We ran HSE06 on Ti4BN3 (space group Pm-3m, no. 221) (same cell size and shape as Hf4BN3) and found that its D(E) averaged from about 0.2 eV below to about 0.2 eV above EF is 0.359 states/eV per atom.
When MgYPt2Al2 (space group P-3m1) is calculated with HSE06, the D(E) averaged from about 0.2 eV below to about 0.2 eV above EF is 0.396 states/eV per atom.
We ran LDA on PbHgSeTe (space group P-6m2, no. 187) and found that its D(E) averaged from about 0.2 eV below to about 0.2 eV above EF is 0.132 states/eV per atom.
We ran r²SCAN on TiTa2W3 (space group P4/mmm, no. 123) and found that its D(E) averaged from about 0.2 eV below to about 0.2 eV above EF is 1.027 states/eV per atom, its direction-averaged ωp is 7.355 eV, its free-carrier plasma energy in the ab plane is 7.620 eV, its ħω_p,c is 6.795 eV, its ρ0λ averaged over transport directions is 5.639 10⁻¹⁶ Ω m² and its bulk resistivity × MFP, basal plane is 5.129 10⁻¹⁶ Ω m².
When Zr2AlSi2 (space group Immm, no. 71) is calculated with HSEsol, the D(E) averaged from about 0.2 eV below to about 0.2 eV above EF is 0.351 states/eV per atom.
We ran OFR2 on YZrF6 (space group Fm-3m) (+0.5% uniaxial strain along [110]) and found that its D(E) averaged from about 0.2 eV below to about 0.2 eV above EF is 0.958 states/eV per atom.
When LaCu2SiAs (space group I4mm) is calculated with AM05, the D(E) averaged from about 0.2 eV below to about 0.2 eV above EF is 0.340 states/eV per atom.
We ran r²SCAN on Ni2Cu2Al (space group I4/mmm, no. 139) ((001)-plane biaxial strain: -2%) and found that its D(E) averaged from about 0.2 eV below to about 0.2 eV above EF is 0.388 states/eV per atom, its strain energy per atom is 1.724 meV/atom and its average of the two in-plane principal stresses (tension taken as positive) is -0.649 GPa.
When Mo3Cu (space group Pm-3n, no. 223) (same cell size and shape as Mo3Al) is calculated with r2SCAN+rVV10 (remark: doubtful: the average over energy may be far from the value at the Fermi level itself, and can even change the other way), the D(E) averaged from about 0.2 eV below to about 0.2 eV above EF is 0.758 states/eV per atom.
When ZrTiC2 (space group Pmmn) is calculated with r2SCAN+SOC, the D(E) averaged from about 0.2 eV below to about 0.2 eV above EF is 0.132 states/eV per atom.
We ran vdW-DF on La2ScZn (space group P4mm, no. 99) and found that its D(E) averaged from about 0.2 eV below to about 0.2 eV above EF is 1.326 states/eV per atom and its average band velocity magnitude at EF is 2.550 10⁵ m/s.
We ran r²SCAN on Mo2SnP (space group Pmn21) and found that its D(E) averaged from about 0.2 eV below to about 0.2 eV above EF is 0.657 states/eV per atom.
We ran HSE06+D3(BJ) on ordered Hf3Te0.5Se1.5 (space group Amm2, no. 38) ((001)-plane biaxial strain: +0.5%) and found that its D(E) averaged from about 0.2 eV below to about 0.2 eV above EF is 0.275 states/eV per atom, its strain energy per atom is 0.957 meV/atom and its average of the two in-plane principal stresses (tension taken as positive) is 1.446 GPa.
When ZrRuFePb (space group F-43m, no. 216) is calculated with r2SCAN+rVV10, the D(E) averaged from about 0.2 eV below to about 0.2 eV above EF is 0.195 states/eV per atom and the average band velocity magnitude at EF is 1.686 10⁵ m/s.
When Zr2TiNiSi4 (space group Pm) is calculated with AM05, the D(E) averaged from about 0.2 eV below to about 0.2 eV above EF is 0.485 states/eV per atom.
We ran HSE06 on SnGe2 (space group P-3m1, no. 164) ((0001)-plane biaxial strain: +0.5%) and found that its D(E) averaged from about 0.2 eV below to about 0.2 eV above EF is 0.034 states/eV per atom, its strain energy per atom is 0.568 meV/atom and its average of the two in-plane principal stresses (tension taken as positive) is 0.659 GPa.
When Ti2WNbRu4 (space group P4/mmm, no. 123) is calculated with HSE06, the D(E) averaged from about 0.2 eV below to about 0.2 eV above EF is 0.869 states/eV per atom.
When V2Au (space group C2/m, no. 12) is calculated with MS0, the D(E) averaged from about 0.2 eV below to about 0.2 eV above EF is 1.029 states/eV per atom.
When ZnIn2 (space group I4/mcm, no. 140) is calculated with v2-sregTM, the D(E) averaged from about 0.2 eV below to about 0.2 eV above EF is 0.370 states/eV per atom.
When C49 titanium disilicide (space group Cmcm, no. 63) (uniaxially strained by +3% along [001]) is calculated with r2SCAN+D3(BJ)-ATM, the D(E) averaged from about 0.2 eV below to about 0.2 eV above EF is 0.251 states/eV per atom, the strain energy per atom is 10.98 meV/atom and the axial stress under uniaxial loading (tensile positive) is 8.312 GPa.
We ran LDA on rock-salt titanium nitride (space group Fm-3m, no. 225) and found that its D(E) averaged from about 0.2 eV below to about 0.2 eV above EF is 0.413 states/eV per atom and its average band velocity magnitude at EF is 7.140 10⁵ m/s.
When PdSn (space group P63/mmc, no. 194) is calculated with r²SCAN, the D(E) averaged from about 0.2 eV below to about 0.2 eV above EF is 0.455 states/eV per atom and the average band velocity magnitude at EF is 8.711 10⁵ m/s.
When LaZn3Si (space group I4mm) (on the lattice of LaZn3Al) is calculated with HSE06, the D(E) averaged from about 0.2 eV below to about 0.2 eV above EF is 0.256 states/eV per atom.
When SrCaCuGa (space group Amm2, no. 38) (same cell size and shape as SrCaPdGa) is calculated with r²SCAN, the D(E) averaged from about 0.2 eV below to about 0.2 eV above EF is 0.787 states/eV per atom, the average band velocity magnitude at EF is 4.125 10⁵ m/s, the direction-averaged ωp is 4.275 eV and the ρ0λ averaged over transport directions is 14.79 10⁻¹⁶ Ω m².
We ran PBEsol on Zr2SiN (space group R-3m) and found that its D(E) averaged from about 0.2 eV below to about 0.2 eV above EF is 0.478 states/eV per atom, its average band velocity magnitude at EF is 5.473 10⁵ m/s, its Hill-averaged shear modulus GH is 51.17 GPa, its polycrystalline Young's modulus (Hill) is 139.3 GPa, its c11 is 231.8 GPa and its c12 is 114.3 GPa.
When HfGe (space group Cmcm) is calculated with optB88-vdW, the D(E) averaged from about 0.2 eV below to about 0.2 eV above EF is 0.407 states/eV per atom.
We ran PBEsol on SrMgZn2Ge2 (space group P-3m1, no. 164) ((0001)-plane biaxial strain: -1.6%) and found that its D(E) averaged from about 0.2 eV below to about 0.2 eV above EF is 0.172 states/eV per atom, its strain energy per atom is 4.975 meV/atom and its average of the two in-plane principal stresses (tension taken as positive) is -2.417 GPa.
We ran SCAN+rVV10 on LaPdZnGe2 (space group I-4m2, no. 119) and found that its D(E) averaged from about 0.2 eV below to about 0.2 eV above EF is 0.239 states/eV per atom.
We ran LDA on Cd3SnS4 (space group P4/mmm, no. 123) and found that its D(E) averaged from about 0.2 eV below to about 0.2 eV above EF is 0.151 states/eV per atom.
We ran rev-vdW-DF2 on Y3PdAg2 (space group P4/mmm, no. 123) (pressure: 1 GPa) and found that its D(E) averaged from about 0.2 eV below to about 0.2 eV above EF is 0.727 states/eV per atom.
When MoSi2C3 (space group P3m1, no. 156) is calculated with EV93, the D(E) averaged from about 0.2 eV below to about 0.2 eV above EF is 0.231 states/eV per atom, the direction-averaged ωp is 2.425 eV, the free-carrier plasma energy in the ab plane is 2.848 eV, the ħω_p,c is 1.189 eV, the ρ0λ averaged over transport directions is 29.98 10⁻¹⁶ Ω m² and the bulk resistivity × MFP, basal plane is 21.64 10⁻¹⁶ Ω m².
When HfSnS2 (space group R-3m) is calculated with SOGGA, the D(E) averaged from about 0.2 eV below to about 0.2 eV above EF is 0.420 states/eV per atom and the average band velocity magnitude at EF is 7.250 10⁵ m/s.